First-principles data

## w-aluminum nitride, pair made of interstitial H and a Ti substitutional on Al, charge -1, spin 1/2, about Cs symmetry, nucleus: N with 3 Al at 1.85 to 1.87 Å and 1 Ti at 2.09 Å, 2.09 Å from the atom with the most spin
r2SCAN on HSE06 geometries results
quadrupole coupling eQVzz/h of ¹⁴N: 0.60 MHz
net spin on the atom (in its Voronoi cell): 0.022 electrons